Calculated properties

formula & space group & case & method & result \\
\hline
Tl2PdHg2Cl8 & C2/m & - & r2SCAN+rVV10 & formation energy per atom -0.97 eV atom⁻¹ \\
La3NbO7 & Cmcm & - & HSE06 & calculated direct band gap 4.612 eV \\
In7GaSe4S4 & P3m1, No. 156 & at 0.5 gigapascals & HSE06+D3 & a 3.900 Å; cell parameter along the c axis 33.22 Å; theoretical density 5.000 g/cm^3; average distance from each atom to its closest neighbor 2.553 Å; shortest bond length from Se to its first coordination sphere 2.606 Å; longest center-to-vertex distance in the Se coordination polyhedron 2.610 Å \\
In4GaScN6 & P3, No. 143 & - & PBEsol & atomic volume 14.5 Å3/atom \\